Computed values

cubic Sc₃AlN₄ [#221]; GGA-PBEsol; volume: 10.6 Å³ per atom